{"compound": "H2O + chlorinated monoclinic HfO2(-111) system with 2.3 terminal and 6.9 bridging Cl per nm²", "system": "not dissociated, surface concentration 0.76E14 cm-2", "method": "ωB97M-V//r2SCAN+rVV10", "remark": "not checked against measurements", "adsorption energy (negative if bound) [eV]": -0.38}
{"compound": "Si(111), with one H on each top Si atom", "system": "C atom (in C5H9O2; bonded to H and 2 C) of reacted acetylacetone (enol) (turned into C5H9O2 (with H from the slab, on Si)), coverage 0.87 per nm²", "method": "r2SCAN on r2SCAN+rVV10 geometries", "remark": "other products may be lower", "Bader charge of C (ground state) [e]": 0.12, "Bader charge of C (with the core hole, counting its charge) [e]": -1.24, "adsorbate's gain of Bader electrons with the core hole (which overstates the charge transfer)": 0.11}
{"compound": "polar orthorhombic (Pca21) ZrO2 with Ge on 6.25% of the cation sites", "system": "fully relaxed, single Zr30Ge2O64 SQS", "method": "r2SCAN+rVV10", "volume per cation site [Å³]": 33.84, "mean polar displacement of the anions from their fluorite sites [Å]": 0.234}
{"compound": "monoclinic HZO", "space_group": "Pc, No. 7", "system": "N interstitial migration, an ordered alloy, path: the lowest for long-range travel along one line, charge -3", "method": "r2SCAN", "remark": "not checked against measurements", "migration barrier [eV]": 1.27}
{"compound": "dissociative electron ionisation of an isolated MnO3Cl molecule giving neutral MnO3, Cl⁺ and 2 outgoing electrons", "method": "CCSD(T)//ωB97X-D3(BJ)", "remark": "not checked against measurements; some of this molecule's thresholds have a large triples correction; spin-contaminated", "thermochemical threshold energy at 0 K [eV]": 15.96}
{"compound": "adsorbed cyclo-C(C)CCC(C)CHCH on the (10-15) surface of ruthenium", "method": "r2SCAN+rVV10//rev-vdW-DF2", "remark": "the same calculation in rev-vdW-DF2 missed its lab check", "formation energy (against CH4(g) and H2(g)) [eV]": 9.90}
{"compound": "*CH2C(N)NH2 → *CH2C(N)NH + *H on the Ni/Si-terminated NiSi(111) facet", "method": "optB88-vdW//rev-vdW-DF2", "remark": "the same calculation in rev-vdW-DF2 missed its lab check; the surface itself rearranges", "activation barrier from the adsorbed reactant [eV]": 1.17}
{"compound": "the gas-phase dissociative electron attachment e⁻ + IrHCl2 → IrCl2⁻ + H", "method": "ωB97M-V//ωB97X-D3(BJ)", "remark": "not checked against measurements", "thermochemical threshold energy at 0 K [eV]": -0.43}